Relaxed structures from a DFT study of the reaction Zn-O + H2O → Zn-OH + H-O of one molecule with one Zn-O bond in amorphous ZnSnO3

They can include metastable forms, forms that only their symmetry keeps from distorting, and reference structures, such as a clean host or a free molecule. Many lattices were held, and may come from another functional. Learned potentials proposed many of the starting structures, and made any amorphous part.

A cell of the film with the gas or its products, at a minimum along the reaction's path (2 H, 64 O, 21 Sn and 21 Zn atoms), relaxed in r2SCAN+rVV10:
108
Lattice="10.8357 0.1535 0.0463 0.1577 10.8303 0.1235 0.0515 0.1211 10.7823" pbc="T T T"
Zn 6.272 5.258 0.237
O 5.183 0.96 0.299
Sn 9.077 2.784 0.297
Sn 0.822 4.458 0.27
O 4.532 9.062 0.42
O 1.48 8.768 0.456
Sn 3.916 2.522 0.581
O 9.129 6.722 0.643
O 7.398 10.322 0.577
O 2.701 4.19 0.933
Zn 3.731 7.383 0.916
Zn 7.802 8.194 0.934
O 9.64 9.113 1.011
O 7.732 4.206 1.125
O 0.163 2.826 1.257
Sn 0.144 7.497 1.434
Zn 1.856 10.45 1.467
O 5.102 6.085 1.727
Sn 5.651 10.079 1.668
Sn 9.232 10.894 1.771
O 8.244 1.836 1.886
Zn 8.873 5.412 2.146
O 2.764 1.638 2.23
O 4.852 3.242 2.299
O 2.611 6.773 2.351
O 6.582 8.435 2.435
Zn 6.791 3.116 2.474
O 10.784 5.808 2.484
O 0.081 0.32 2.655
Sn 3.612 4.877 2.665
Sn 0.93 2.235 3.045
O 3.04 9.873 2.962
O 5.413 0.24 3.247
O 0.43 8.406 3.242
O 7.574 5.561 3.53
Sn 5.957 6.774 3.481
O 2.032 3.962 3.573
O 8.662 10.255 3.597
Sn 3.551 0.726 3.912
Sn 2.413 8.139 3.88
O 10.322 3.529 4.028
Zn 7.098 0.511 4.331
O 7.07 2.465 4.335
O 4.758 5.246 4.294
O 4.415 8 4.306
Sn 0.542 5.107 4.424
Sn 10.482 10.098 4.539
O 1.732 1.306 4.694
Zn 8.86 2.735 4.926
O 1.943 6.491 4.914
Zn 5.577 3.611 5.015
O 4.28 2.155 5.258
O 6.764 7.418 5.26
O 1.466 9.371 5.338
Zn 8.083 5.917 5.414
O 9.95 6.302 5.439
O 9.783 0.964 5.463
Sn 5.437 8.832 5.834
O 3.987 10.29 5.826
Zn 2.442 2.704 6.008
O 9.703 9.11 6.093
O 6.687 10.386 6.092
O 1.268 4.211 6.216
O 6.758 4.653 6.308
Zn 2.6 5.784 6.618
Zn 4.807 0.925 6.855
O 8.695 2.893 6.921
Sn 2.182 10.277 6.94
Zn 5.618 6.027 7.064
Sn 10.318 7.507 7.118
Zn 8.058 9.495 7.16
O 2.712 1.225 7.356
O 4.066 4.928 7.412
Sn 9.754 1.269 7.457
O 1.487 7.17 7.482
O 5.082 7.798 7.455
O 8.283 7.713 7.8
Zn 0.192 4.16 7.881
O 5.843 2.043 8.037
Sn 7.153 3.554 7.999
O 0.481 10.592 8.012
O 9.893 5.793 8.081
O 10.893 2.502 8.509
O 8.527 10.883 8.521
O 2.831 9.373 8.578
H 4.101 2.656 8.777
O 5.538 10.299 8.822
O 7.133 5.242 8.977
Zn 1.588 1.428 9.096
H 2.33 3.695 9.103
O 10.53 8.327 9.126
O 1.738 4.512 9.18
Zn 3.893 5.157 9.331
Zn 5.387 8.248 9.327
O 3.32 2.645 9.366
Sn 1.757 7.848 9.389
Sn 6.686 0.738 9.529
Sn 8.622 6.539 9.455
O 7.783 2.445 9.648
O 3.613 7.034 9.812
Zn 10.168 10.088 9.791
Zn 3.838 10.5 9.873
O 9.905 4.512 10.229
O 6.856 7.369 10.311
O 5.107 4.068 10.36
O 2.403 0.765 10.66
O 9.892 0.943 10.71
O 1.016 6.494 10.761

A cell of the film after the reaction (2 H, 64 O, 21 Sn and 21 Zn atoms), relaxed in r2SCAN+rVV10:
108
Lattice="10.8357 0.1535 0.0463 0.1577 10.8303 0.1235 0.0515 0.1211 10.7823" pbc="T T T"
Zn 6.291 5.231 0.23
O 5.18 0.957 0.292
Sn 9.086 2.783 0.298
Sn 0.826 4.469 0.281
O 1.443 8.798 0.438
O 4.525 9.058 0.429
Sn 3.904 2.512 0.572
O 9.127 6.717 0.65
O 7.395 10.326 0.584
O 2.704 4.188 0.937
Zn 3.772 7.354 0.909
Zn 7.796 8.193 0.935
O 9.623 9.11 1.02
O 7.745 4.198 1.14
O 0.169 2.828 1.261
Sn 0.132 7.504 1.433
Zn 1.865 10.457 1.461
O 5.125 6.064 1.725
Sn 5.647 10.078 1.67
Sn 9.23 10.893 1.775
O 8.249 1.834 1.887
O 2.759 1.639 2.236
Zn 8.881 5.405 2.159
O 4.851 3.23 2.295
O 2.638 6.769 2.348
O 6.583 8.435 2.441
Zn 6.789 3.097 2.468
O 10.796 5.806 2.479
O 0.081 0.32 2.659
Sn 3.62 4.868 2.67
O 3.038 9.874 2.96
Sn 0.927 2.236 3.051
O 5.411 0.241 3.248
O 0.436 8.406 3.238
O 7.589 5.569 3.546
Sn 5.967 6.769 3.478
O 2.037 3.961 3.582
O 8.666 10.253 3.602
Sn 3.547 0.726 3.913
Sn 2.417 8.135 3.874
O 10.318 3.535 4.027
Zn 7.1 0.508 4.328
O 7.077 2.461 4.335
O 4.772 5.242 4.302
O 4.42 8 4.298
Sn 0.541 5.109 4.424
Sn 10.489 10.104 4.54
O 1.728 1.307 4.699
Zn 8.863 2.738 4.938
O 1.944 6.49 4.915
Zn 5.587 3.595 5.009
O 4.277 2.158 5.255
O 6.739 7.393 5.28
O 1.471 9.372 5.335
Zn 8.086 5.914 5.437
O 9.95 6.31 5.434
O 9.786 0.969 5.468
Sn 5.432 8.841 5.827
O 3.985 10.298 5.822
Zn 2.44 2.712 6.008
O 9.704 9.118 6.091
O 6.687 10.387 6.089
O 1.248 4.209 6.221
O 6.751 4.652 6.326
Zn 2.552 5.782 6.643
Zn 4.81 0.933 6.852
O 8.695 2.898 6.933
Zn 5.525 6.026 6.923
Sn 2.181 10.275 6.942
Sn 10.312 7.513 7.112
Zn 8.058 9.499 7.162
O 2.714 1.225 7.353
O 4.034 4.908 7.396
O 5.034 7.789 7.427
Sn 9.754 1.269 7.464
O 1.481 7.198 7.482
O 8.272 7.71 7.78
Zn 0.173 4.154 7.9
O 5.848 2.043 8.04
Sn 7.153 3.563 8.018
O 0.479 10.585 8.012
O 9.892 5.801 8.076
O 10.896 2.494 8.52
O 8.528 10.881 8.523
O 2.829 9.38 8.586
H 4.089 2.664 8.763
O 5.546 10.289 8.817
O 7.18 5.217 9.042
Zn 1.606 1.438 9.092
H 2.323 3.727 9.095
O 10.51 8.316 9.134
O 1.729 4.54 9.181
Zn 3.915 5.157 9.317
Zn 5.394 8.231 9.292
O 3.308 2.671 9.351
Sn 1.756 7.854 9.396
Sn 6.689 0.733 9.529
Sn 8.63 6.563 9.453
O 7.789 2.436 9.656
O 3.617 7.032 9.803
Zn 10.182 10.087 9.802
Zn 3.85 10.492 9.874
O 9.92 4.51 10.231
O 6.861 7.39 10.297
O 5.108 4.056 10.354
O 2.43 0.783 10.663
O 9.901 0.939 10.717
O 1.028 6.506 10.775

A cell of the film after the gas was taken out (63 O, 21 Sn and 21 Zn atoms), relaxed in r2SCAN+rVV10:
105
Lattice="10.8357 0.1535 0.0463 0.1577 10.8303 0.1235 0.0515 0.1211 10.7823" pbc="T T T"
Zn 6.079 5.001 0.208
Sn 9.097 2.776 0.317
Sn 0.837 4.461 0.288
O 5.236 0.999 0.369
O 1.448 8.917 0.422
O 4.376 9.162 0.479
O 9.098 6.745 0.633
O 7.407 10.329 0.62
Sn 3.858 2.477 0.698
Zn 3.801 7.348 0.857
Zn 7.793 8.232 0.91
O 2.689 4.203 1.027
O 9.637 9.113 1.043
O 7.652 4.179 1.123
O 0.166 2.843 1.318
Sn 0.159 7.53 1.431
Zn 1.982 10.575 1.388
O 5.096 6.029 1.693
Sn 5.63 10.097 1.675
Sn 9.254 10.89 1.813
O 8.273 1.84 1.92
Zn 8.815 5.433 2.101
O 2.685 1.601 2.272
O 4.827 3.265 2.327
O 2.635 6.839 2.334
O 6.539 8.434 2.406
Zn 6.777 3.058 2.476
O 10.754 5.846 2.493
O 0.075 0.347 2.723
Sn 3.562 4.926 2.716
O 3.013 9.929 2.979
Sn 0.873 2.248 3.134
O 5.387 0.244 3.275
O 0.423 8.427 3.257
O 7.572 5.595 3.547
Sn 5.951 6.797 3.462
O 8.654 10.234 3.621
O 2.011 3.971 3.654
Sn 2.392 8.195 3.882
Sn 3.532 0.743 3.96
O 10.277 3.571 4.06
Zn 7.097 0.497 4.343
O 7.038 2.46 4.34
O 4.751 5.299 4.311
O 4.393 8.056 4.306
Sn 0.482 5.151 4.442
Sn 10.473 10.099 4.586
O 1.741 1.353 4.81
Zn 8.817 2.761 4.933
O 1.919 6.521 4.879
Zn 5.604 3.654 4.997
O 4.274 2.23 5.237
O 6.715 7.443 5.261
Zn 8.049 5.984 5.446
O 1.483 9.432 5.382
O 9.724 0.986 5.457
O 9.918 6.327 5.507
Sn 5.402 8.875 5.845
O 3.981 10.402 5.896
Zn 2.528 2.894 6.023
O 9.679 9.1 6.118
O 6.685 10.383 6.104
O 1.188 4.264 6.253
O 6.717 4.699 6.357
Zn 2.529 5.833 6.585
Zn 4.783 1.069 6.851
O 8.638 2.929 6.907
Zn 5.433 6.011 6.948
Sn 2.151 10.497 6.953
Sn 10.29 7.526 7.197
Zn 8.046 9.509 7.193
O 3.948 4.831 7.296
O 4.964 7.783 7.409
Sn 9.697 1.308 7.453
O 2.768 1.431 7.481
O 1.458 7.126 7.534
O 8.25 7.719 7.838
O 0.426 10.638 7.925
O 5.94 1.967 8.021
Sn 7.119 3.557 8.022
Zn 0.197 4.206 7.971
O 9.85 5.811 8.172
O 10.734 2.54 8.575
O 2.798 9.488 8.563
O 8.534 10.888 8.553
O 5.579 10.247 8.889
Zn 1.698 2.044 9.058
O 7.021 5.183 9.111
O 10.576 8.409 9.131
Zn 3.592 4.966 9.209
O 1.793 4.079 9.321
Zn 5.377 8.222 9.265
Sn 1.784 7.92 9.384
Sn 8.502 6.522 9.495
Sn 6.707 0.729 9.559
O 7.785 2.454 9.681
O 3.596 6.975 9.756
Zn 10.246 10.164 9.794
Zn 3.854 10.582 9.808
O 4.848 3.835 10.186
O 9.884 4.552 10.325
O 6.806 7.436 10.305
O 2.638 1.189 10.514
O 9.935 0.948 10.768
O 1.056 6.524 10.762

A cell of the film after the reaction (2 H, 64 O, 21 Sn and 21 Zn atoms), relaxed in r2SCAN+rVV10:
108
Lattice="10.7481 0.1436 -0.1822 0.1465 10.5261 0.0499 -0.184 0.0464 11.1782" pbc="T T T"
Zn 5.929 4.958 0.534
O 1.588 6.853 0.555
O 4.598 6.301 0.73
Sn 5.016 8.204 0.661
O 9.26 4.185 0.792
O 6.084 9.954 0.808
O 10.064 1.735 1.032
Zn 7.956 8.655 0.97
O 3.519 1.126 1.121
Sn 2.919 5.355 1.123
O 9.231 7.095 1.105
O 1.47 3.761 1.359
O 4.375 3.776 1.459
Zn 5.627 1.31 1.566
Sn 0.146 7.98 1.565
O 9.43 9.848 1.578
O 1.284 9.628 1.833
O 7.004 4.899 2.147
Sn 2.829 2.6 2.311
Sn 8.536 3.435 2.449
O 4.062 8.507 2.398
Sn 10.598 0.562 2.599
O 6.768 7.928 2.647
Zn 2.981 10.223 2.674
O 6.889 2.302 2.887
O 3.127 5.593 3.092
O 1.615 1.326 3.274
Zn 5.461 3.963 3.282
O 0.714 7.061 3.298
O 4.789 0.369 3.419
Sn 7.59 6.3 3.511
O 9.552 2.096 3.609
O 9.205 5.034 3.585
Sn 2.841 7.341 3.943
Sn 5.563 9.047 3.86
O 3.854 3.039 3.956
O 10.559 9.896 4.195
O 2.686 9.238 4.429
Zn 7.35 1.448 4.616
O 6.536 4.988 4.681
Sn 0.088 5.691 4.716
O 8.751 7.43 4.728
O 4.821 7.473 4.81
O 0.946 3.884 4.869
O 7.13 9.895 4.877
Zn 4.417 1.397 5.036
Zn 0.084 2.217 5.325
Zn 2.808 4.134 5.352
O 1.908 6.363 5.45
Sn 9.114 9.387 5.415
O 6.037 2.376 5.809
Zn 1.409 9.588 5.751
O 8.748 0.924 5.93
O 1.188 0.89 6.305
H 2.456 1.675 6.256
O 3.248 2.305 6.395
O 10.078 5.857 6.414
O 4.214 4.917 6.493
Sn 6.183 4.27 6.572
O 10.723 8.8 6.601
Zn 8.414 6.694 6.703
Zn 4.553 6.881 6.674
O 4.775 10.442 6.71
Zn 6.604 9.83 7.006
O 8.228 8.766 7.15
O 6.607 6.265 7.164
Zn 1.484 7.077 7.216
O 3.142 8.143 7.167
O 10.406 2.756 7.322
Zn 5.036 1.689 7.607
O 7.818 3.702 7.617
Sn 8.599 1.855 7.718
Zn 10.668 4.612 7.726
H 2.923 2.394 7.799
O 1.783 5.171 7.928
O 6.882 0.911 8.196
Sn 0.894 1.2 8.278
O 5.245 3.483 8.448
Sn 3.932 9.452 8.39
O 9.873 0.249 8.468
Sn 3.573 4.637 8.611
Sn 9.763 8.679 8.582
O 2.492 2.525 8.727
O 5.9 8.888 8.74
O 4.559 6.385 8.837
O 2.123 10.206 8.944
O 0.746 7.502 8.968
O 8.598 7.054 9.076
Sn 6.494 6.891 9.165
O 4.433 0.66 9.337
Zn 6.993 3.279 9.72
O 10.349 4.834 9.722
O 8.887 2.27 9.79
Zn 1.139 5.883 9.893
Sn 6.257 0.196 10.054
O 6.959 5.133 10.215
O 8.165 9.805 10.24
Zn 1.73 8.638 10.322
Zn 2.889 1.25 10.419
O 0.74 1.532 10.373
O 2.657 4.728 10.408
O 3.602 8.787 10.394
O 10.617 9.182 10.551
Sn 9.558 0.459 10.703
Zn 8.797 5.877 10.8
O 6.385 1.947 11.044
Sn 10.556 3.318 10.994
O 6.541 7.605 11.043

A cell of the film with the gas or its products, at a minimum along the reaction's path (2 H, 64 O, 21 Sn and 21 Zn atoms), relaxed in r2SCAN+rVV10:
108
Lattice="10.8357 0.1535 0.0463 0.1577 10.8303 0.1235 0.0515 0.1211 10.7823" pbc="T T T"
Zn 6.071 5.09 0.193
Sn 9.097 2.715 0.337
Sn 0.772 4.493 0.342
O 1.377 9.055 0.324
O 5.289 1.046 0.38
O 8.942 6.573 0.497
Sn 3.857 2.493 0.696
O 4.134 9.363 0.675
O 7.439 10.331 0.653
Zn 3.85 7.43 0.909
Zn 7.824 8.125 0.905
O 7.579 4.106 1.101
O 2.652 4.226 1.053
O 0.187 2.782 1.307
O 9.64 8.884 1.427
Zn 2.326 10.465 1.361
Sn 0.368 7.525 1.582
Sn 5.681 10.127 1.656
O 4.962 6.041 1.762
Sn 9.247 10.775 1.827
O 8.284 1.762 1.915
Zn 8.742 5.432 2.037
O 2.692 1.524 2.226
O 2.453 7.018 2.252
O 6.449 8.377 2.283
Zn 6.756 2.975 2.443
O 4.79 3.234 2.365
O 10.764 5.776 2.436
O 10.845 0.46 2.835
Sn 3.531 4.882 2.755
Sn 0.854 2.158 3.104
O 2.92 9.927 3.147
O 5.377 0.211 3.28
O 0.417 8.364 3.446
Sn 5.948 6.78 3.452
O 7.588 5.619 3.56
O 2.008 3.88 3.667
O 8.619 10.229 3.684
Sn 3.537 0.745 3.96
O 10.274 3.502 4.036
Sn 2.37 8.179 4.004
O 7.033 2.437 4.328
O 4.733 5.287 4.324
O 4.361 7.996 4.304
Zn 7.08 0.486 4.351
Sn 0.465 5.06 4.434
Sn 10.464 10.102 4.615
O 1.739 1.314 4.813
O 1.989 6.375 4.809
Zn 8.82 2.706 4.925
Zn 5.617 3.66 4.961
O 6.779 7.609 5.115
O 4.273 2.231 5.216
O 9.744 0.96 5.525
Zn 8.014 6.115 5.528
O 9.943 6.259 5.514
O 1.454 9.363 5.518
Sn 5.368 8.849 5.81
O 3.979 10.387 5.889
Zn 2.49 2.85 6.003
O 6.603 10.402 6.114
O 9.719 9.083 6.155
O 1.154 4.213 6.277
O 6.719 4.677 6.305
Zn 2.592 5.71 6.528
Zn 4.845 1.066 6.766
O 8.664 2.931 6.89
Zn 8.006 9.395 7.007
Sn 2.187 10.518 6.955
Zn 5.505 5.925 7.142
Sn 10.366 7.474 7.135
O 3.981 4.777 7.36
O 4.965 7.723 7.362
Sn 9.66 1.289 7.514
O 2.824 1.434 7.477
O 1.532 7.016 7.483
O 8.148 7.496 7.5
Sn 7.111 3.491 7.961
Zn 0.135 4.229 8.027
O 0.519 10.767 7.992
O 5.88 1.94 8.061
O 9.939 5.942 8.343
O 8.374 10.879 8.367
O 10.732 2.544 8.586
O 2.821 9.461 8.556
Zn 1.741 2.148 9.002
O 6.926 5.152 8.954
O 10.801 8.587 8.951
O 5.616 10.14 9.029
Zn 3.575 4.936 9.249
Zn 5.317 8.16 9.219
H 8.437 9.522 9.235
Sn 1.858 7.815 9.318
O 1.766 4.138 9.358
Sn 8.3 6.583 9.38
Sn 6.716 0.724 9.568
O 7.845 2.409 9.619
H 9.717 8.615 9.572
Zn 3.875 10.623 9.746
O 3.627 6.98 9.813
O 8.633 8.727 9.789
Zn 0.25 10.257 9.88
O 4.851 3.873 10.237
O 9.894 4.442 10.308
O 2.691 1.239 10.436
O 6.518 7.194 10.357
O 0.998 6.576 10.741
O 9.897 0.852 10.775

A cell of the film with the gas or its products, at a minimum along the reaction's path (2 H, 64 O, 21 Sn and 21 Zn atoms), relaxed in r2SCAN+rVV10:
108
Lattice="10.8357 0.1535 0.0463 0.1577 10.8303 0.1235 0.0515 0.1211 10.7823" pbc="T T T"
Zn 6.17 5.116 0.176
Sn 9.15 2.757 0.323
O 1.279 9.112 0.317
O 5.378 1.069 0.426
Sn 0.865 4.514 0.377
Zn 7.309 8.067 0.521
O 8.624 6.654 0.556
Sn 3.927 2.521 0.692
O 4.139 9.406 0.716
O 7.471 10.272 0.659
Zn 4.044 7.346 0.761
O 2.748 4.278 1.109
O 7.622 4.106 1.163
O 0.239 2.779 1.27
Zn 2.38 10.455 1.343
O 9.617 8.789 1.516
Sn 0.581 7.562 1.594
Sn 5.686 10.155 1.715
Sn 9.243 10.809 1.84
O 8.335 1.789 1.907
O 4.986 5.977 1.937
Zn 8.789 5.445 2.06
O 2.744 1.558 2.246
O 2.539 7.198 2.151
H 9.039 8.403 2.205
O 6.515 8.401 2.308
O 4.852 3.183 2.422
O 10.839 5.798 2.378
Zn 6.819 2.949 2.474
O 10.85 0.462 2.853
Sn 3.638 4.81 2.888
Sn 0.903 2.137 3.106
O 2.967 9.983 3.168
O 5.443 0.182 3.377
Sn 6.046 6.787 3.475
O 0.453 8.376 3.459
O 7.68 5.614 3.636
O 2.058 3.852 3.671
O 8.655 10.18 3.668
Sn 3.588 0.794 3.996
O 10.31 3.518 3.969
Sn 2.442 8.219 3.986
O 4.424 7.995 4.295
O 7.143 2.381 4.351
Sn 0.524 5.057 4.366
Zn 7.174 0.431 4.486
O 4.866 5.253 4.488
O 2.133 6.325 4.675
Sn 10.489 10.136 4.656
O 1.797 1.352 4.849
Zn 8.892 2.797 4.976
Zn 5.773 3.561 5.019
O 6.844 7.63 5.12
O 4.37 2.216 5.281
O 10.043 6.31 5.392
O 9.74 1.021 5.521
O 1.484 9.413 5.492
Zn 8.066 6.129 5.632
Sn 5.442 8.892 5.774
O 4.035 10.402 5.917
Zn 2.688 2.954 6.148
O 1.162 4.196 6.227
O 9.68 9.163 6.189
O 6.723 10.342 6.248
O 6.689 4.674 6.421
Zn 2.43 5.775 6.56
Zn 5.148 5.842 6.568
Zn 4.903 1.015 6.865
O 8.716 3.042 6.954
Sn 10.425 7.517 7.011
Sn 2.225 10.542 6.956
O 4.917 7.638 7.196
O 3.786 4.644 7.253
O 1.596 7.298 7.305
O 8.376 7.195 7.371
Zn 8.037 9.249 7.374
Sn 9.662 1.338 7.517
O 2.848 1.445 7.534
Zn 0.26 4.093 7.974
O 0.536 10.809 7.956
O 5.962 1.962 8.089
Sn 7.13 3.574 8.079
O 10.396 5.952 8.311
O 8.493 10.915 8.45
O 2.814 9.482 8.584
O 10.671 2.528 8.769
Zn 5.193 8.068 9.016
O 10.629 8.546 8.969
O 5.612 10.161 8.962
Zn 1.713 2.05 9.09
Zn 3.589 4.93 9.201
O 7.244 5.195 9.165
Sn 1.735 7.862 9.272
O 1.813 4.053 9.415
Sn 8.795 6.434 9.384
O 8.052 8.499 9.449
Sn 6.787 0.673 9.564
H 8.931 8.913 9.554
O 7.863 2.416 9.68
O 3.423 6.901 9.687
Zn 10.871 10.325 9.818
Zn 3.915 10.599 9.77
O 4.911 3.908 10.203
O 9.897 4.605 10.413
O 2.767 1.237 10.48
O 5.867 7.199 10.539
O 0.877 6.598 10.706
O 9.929 0.809 10.815

A cell of the film after the reaction (2 H, 64 O, 21 Sn and 21 Zn atoms), relaxed in r2SCAN+rVV10:
108
Lattice="10.8357 0.1535 0.0463 0.1577 10.8303 0.1235 0.0515 0.1211 10.7823" pbc="T T T"
Sn 9.411 2.576 0.082
Zn 5.98 5.101 0.103
O 1.268 9.078 0.348
O 5.321 1.05 0.386
Sn 0.845 4.525 0.45
O 8.848 6.781 0.424
Zn 7.562 8.215 0.583
Sn 3.88 2.499 0.709
O 4.117 9.376 0.666
O 7.477 10.363 0.699
Zn 3.88 7.408 0.823
O 2.731 4.287 1.108
O 7.345 4.251 1.104
O 0.427 2.638 1.198
Zn 2.344 10.45 1.342
Sn 0.479 7.537 1.583
O 9.531 8.828 1.682
Sn 5.654 10.154 1.666
O 8.466 1.93 1.775
Zn 8.727 5.402 1.787
O 4.905 6.062 1.824
Sn 9.226 10.882 1.896
O 2.447 7.176 2.184
O 6.473 8.403 2.213
O 2.763 1.518 2.255
Zn 6.863 2.986 2.369
O 4.825 3.194 2.415
O 10.857 5.774 2.38
H 9.105 8.543 2.52
O 10.843 0.447 2.887
Sn 3.62 4.828 2.852
Sn 0.923 2.12 3.102
O 2.922 9.957 3.163
O 5.418 0.149 3.339
Sn 6.061 6.776 3.368
O 7.751 5.705 3.512
O 0.407 8.352 3.487
O 2.067 3.844 3.703
O 8.633 10.23 3.713
O 10.323 3.494 3.933
Sn 3.585 0.752 3.991
Sn 2.401 8.196 3.994
O 7.156 2.361 4.245
O 4.391 7.972 4.253
Sn 0.49 5.04 4.383
O 4.886 5.268 4.398
Zn 7.093 0.432 4.471
O 2.089 6.312 4.702
Sn 10.484 10.104 4.694
O 1.807 1.319 4.865
Zn 8.896 2.748 4.907
Zn 5.749 3.538 4.883
O 6.833 7.652 5.012
O 4.381 2.187 5.254
O 9.798 1.014 5.536
Zn 8.045 6.149 5.521
O 10.014 6.26 5.476
O 1.473 9.362 5.546
Sn 5.416 8.834 5.745
O 4.021 10.37 5.899
Zn 2.686 2.942 6.125
O 9.689 9.13 6.232
O 6.651 10.342 6.218
O 1.111 4.146 6.273
O 6.722 4.615 6.278
Zn 2.455 5.716 6.52
Zn 5.228 5.798 6.588
Zn 4.941 0.98 6.813
O 8.806 3.088 6.887
Sn 2.231 10.572 6.932
Sn 10.319 7.452 7.128
O 3.817 4.622 7.226
O 4.912 7.595 7.19
O 8.163 7.305 7.328
Zn 8.014 9.351 7.344
O 1.493 7.05 7.429
Sn 9.695 1.396 7.511
O 2.877 1.458 7.538
O 0.462 0.161 7.897
Sn 7.16 3.512 7.958
Zn 0.18 4.227 8.023
O 5.954 1.946 8.055
O 8.292 0.209 8.214
O 9.992 5.918 8.415
O 2.8 9.466 8.548
O 10.567 2.601 8.93
O 10.727 8.61 8.905
O 7.005 5.105 9.012
Zn 5.223 8.088 9.03
O 5.619 10.153 8.985
Zn 1.717 2.115 9.057
Zn 3.539 4.912 9.158
Sn 8.277 6.601 9.316
Sn 1.786 7.824 9.274
O 1.727 4.118 9.397
O 8.204 8.75 9.428
H 9.174 8.915 9.438
Sn 6.793 0.693 9.55
O 7.863 2.43 9.657
O 3.553 6.954 9.726
Zn 3.899 10.635 9.724
Zn 10.998 10.314 9.802
O 4.779 3.849 10.165
O 6.326 7.167 10.281
O 2.709 1.217 10.466
O 9.827 4.606 10.74
O 0.984 6.592 10.71
O 9.951 0.675 10.806

A cell of the film with the gas or its products, at a minimum along the reaction's path (2 H, 64 O, 21 Sn and 21 Zn atoms), relaxed in r2SCAN+rVV10:
108
Lattice="10.8357 0.1535 0.0463 0.1577 10.8303 0.1235 0.0515 0.1211 10.7823" pbc="T T T"
Zn 6.2 4.995 0.183
Sn 9.166 2.643 0.287
Sn 0.869 4.413 0.292
O 1.371 8.901 0.289
O 5.351 1.016 0.364
O 9.278 6.617 0.452
Sn 3.914 2.448 0.62
O 4.1 9.325 0.587
O 7.423 10.205 0.639
Zn 3.967 7.352 0.828
O 2.751 4.143 0.994
O 9.583 8.945 1.048
Zn 7.796 7.95 1.07
O 0.242 2.72 1.237
O 7.72 4.081 1.207
Zn 2.315 10.363 1.228
Sn 0.202 7.453 1.323
Sn 5.601 10.138 1.618
O 5.165 5.931 1.691
Sn 9.255 10.73 1.772
O 8.317 1.691 1.873
Zn 8.952 5.317 1.973
O 2.729 1.461 2.191
O 6.223 8.402 2.221
O 4.861 3.19 2.289
O 10.905 5.687 2.329
O 2.728 6.787 2.257
Zn 6.781 2.806 2.379
Sn 3.628 4.876 2.702
O 10.834 0.44 2.773
O 8.017 6.722 2.889
O 2.941 9.828 3.048
Sn 0.922 2.128 3.057
O 0.414 8.294 3.204
O 5.388 0.167 3.285
Sn 6.036 6.793 3.409
O 2.118 3.838 3.633
O 8.669 9.975 3.603
Sn 3.516 0.635 3.93
O 10.337 3.461 3.946
Sn 2.383 8.062 3.857
O 7.077 2.285 4.256
Sn 0.529 5.025 4.346
O 4.981 5.21 4.284
O 4.374 7.886 4.34
Zn 7.173 0.36 4.355
Zn 8.717 7.773 4.409
Sn 10.561 10.15 4.563
O 1.705 1.202 4.774
O 2.051 6.309 4.761
Zn 5.628 3.401 4.889
Zn 8.788 2.886 4.959
O 8.11 4.835 4.959
O 6.856 7.614 5.088
O 4.227 2.117 5.188
H 8.815 5.487 5.236
O 10.059 6.471 5.283
O 9.603 0.932 5.407
O 1.44 9.278 5.385
H 7.453 4.753 5.725
Sn 5.385 8.792 5.81
O 9.545 8.973 5.907
O 3.969 10.302 5.87
Zn 2.57 2.912 6.063
O 6.634 10.34 6.132
O 1.05 4.151 6.19
O 6.284 4.273 6.534
Zn 2.317 5.727 6.6
Zn 5.109 5.75 6.581
Zn 4.801 1.01 6.76
Sn 2.135 10.465 6.875
O 8.494 2.799 6.983
Sn 10.305 7.511 7.131
O 3.668 4.598 7.215
Zn 7.982 9.456 7.215
O 5.018 7.524 7.263
Sn 9.656 1.244 7.405
O 2.773 1.372 7.422
O 1.49 7.186 7.42
O 0.355 10.501 7.737
O 8.296 7.707 7.85
Zn 0.143 4.084 7.994
O 5.853 1.697 8.144
O 9.92 5.775 8.052
Sn 6.957 3.361 8.16
O 10.78 2.396 8.518
O 2.817 9.454 8.474
O 8.574 10.78 8.538
Zn 1.755 2.004 9.019
O 5.716 9.916 9.002
Zn 5.507 7.911 9.114
O 10.636 8.346 9.053
Zn 3.594 4.901 9.166
O 7.197 5.016 9.151
O 1.801 4.012 9.308
Sn 1.848 7.873 9.313
Sn 8.576 6.431 9.412
Sn 6.783 0.522 9.579
Zn 3.959 10.502 9.642
O 7.77 2.296 9.745
O 3.692 6.947 9.71
Zn 10.345 10.081 9.752
O 4.937 3.824 10.103
O 9.948 4.401 10.24
O 6.84 7.218 10.343
O 2.795 1.151 10.388
O 9.963 0.81 10.739
O 1.185 6.461 10.679
